1. Co-Pt-Au-Cu compound CoPtAuCu in Pmm2, (110) surface plane, 8.9 Å film: EAM (force field) specific surface energy 1.72 J m-2